{"formula": "rhombohedral Bi₃Ir₄SbSe₄", "sg": "#146", "xc": "HSEsol", "remark": "doubtful: it includes the strain energy of another functional's geometry", "energy of mixing ΔE_mix (reference states: IrBiSe and IrSbSe, both in space group P213) [meV atom⁻¹]": 4.363}